Computed values

At the PBEsol on r²SCAN geometries level, the (0001) I2 intrinsic stacking fault in hexagonal ZnO in P6₃mc (ε_zz = −3% (z ∥ plane normal), enthalpy at the corresponding fixed σ_zz) (remark: not checked against measurements) shows a planar fault energy of 69.7 mJ/m². According to r²SCAN+rVV10, a slab model of the orthorhombic Pca21 HfO₂ (101) surface (free-standing, 8 cation layers) (bulk polarization along c, pristine surfaces) (remark: not checked against measurements; it may have no barrier to the lower form; only metastable) has a mean cation q_Bader (cation layer 1 from the +P face) of 2.57 e, a mean cation q_Bader (cation layer 2 from the +P face) of 2.64 e, a mean cation q_Bader (cation layer 3 from the +P face) of 2.66 e, a mean cation q_Bader (cation layer 4 from the +P face) of 2.66 e, a mean cation q_Bader (cation layer 5 from the +P face) of 2.66 e and a mean cation q_Bader (cation layer 6 from the +P face) of 2.67 e. According to r²SCAN with a full core hole, an O atom (neighbours Ga at 1.85 Å (which has 4 O), Ga at 1.88 Å (4 O), In at 2.12 Å (5 O); 2.57 Å from the defect) at an O vacancy (charge 0; the missing O was bonded to 1 In, 1 Ga and 1 Zn; nearest metals Zn at 1.5 Å, Ga at 1.6 Å, In at 2.5 Å, Ga at 3.1 Å and Ga at 3.1 Å) in amorphous In-Ga-Zn oxide (In:Ga:Zn = 1:3:2) (remark: such values missed their lab check; a learned potential made the glass) has an oxygen K-edge absorption threshold shift ΔE relative to the same atom in the absence of the defect of -0.39 eV and a ΔE_centroid (O K-edge XAS, relative to the same atom without the defect) of -0.08 eV. According to CCSD(T)//ωB97X-D3(BJ), the gas-phase dissociative ionization e⁻ + 1,3-C4F6 → C2F3⁺ + C2F3 + 2 e⁻ (parent molecule: hexafluoro-1,3-butadiene) (remark: a ground state's spin is unsure) has a 0 K thermochemical limit for the reaction of 15.54 eV. At the rev-vdW-DF2 level, oxygen interstitial in the subsurface region of TaSi₂(101̄2) (Si-terminated) (weakest-bound of 5 O_ads per cell (4.9 nm⁻²) taken to its lowest-energy site with depth between 2.15 and 4.3 Å, the rest remaining O_ads) shows a largest shift in a host atom's position caused by all oxygen atoms in the cell of 0.92 Å and an elastic energy stored in the cell's host lattice by all its oxygen atoms of 3.29 eV. According to DFT (r2SCAN), an O atom (bonded to 2 In and 1 Zn; 2.84 Å from the defect) at interstitial H (charge -1; as H on metal; nearest metals In at 1.8 Å, In at 1.9 Å, Ga at 3.1 Å, Ga at 3.3 Å and In at 3.3 Å) in amorphous In-Ga-Zn-O (In:Ga:Zn = 10:1:1) (remark: not checked against measurements; a learned potential made the glass; usually not the lowest form at this charge; includes a lasting rearrangement of the glass; without the cell's charged background, about 0.2 eV higher per unit of positive charge; with the core hole its sign may differ) has an initial-state O 1s core-level binding energy shift relative to the O average in the defect-free film of -0.78 eV and an initial-state O 1s core-level binding energy shift relative to the same atom in the defect-free structure of -0.08 eV. At the ωB97M-V//ωB97X-D3(BJ) level, the gas-phase reaction SiCl(CH3)3 + SiH3NHSiH3 → Si(CH3)3(N(SiH3)2) + HCl (second reactant: a molecular model of an imide bridge; surface modeled: silicon nitride) (remark: not checked against measurements) shows a singlet TS enthalpy relative to isolated reactants (T = 298 K) of 117.9 kJ/mol. According to DFT (PBEsol), Cr incorporated on the Si sublattice (CrSi) in tetragonal MoSi₂ in I4/mmm has a m_loc(Cr defect), sign relative to the total moment of the cell of 2.44 Bohr magnetons.